| Crystal | Space group | Method | Remark | Result |
|---|---|---|---|---|
| AgZnAsO4 | I-4 | r2SCAN meta-GGA | - | electron effective mass 0.35 mₑ |
| L12 Ni3Sn | Pm-3m | HSEsol | doubtful: the average over energy may be far from the value at the Fermi level itself, and can even change the other way | DOS near EF (about ±0.2 eV) 0.374 states/eV per atom |